Calculated properties

formula	method	remark	barrier height Φ_Bn [eV]	barrier height Φ_Bp [eV]
Pm-3m ThRh3(100) on Pm-3m CsBr(100), fit 3	r2SCAN+rVV10 with HSE06 band edges	this method failed a lab check: a barrier's change between two metals on one substrate	2.16	3.41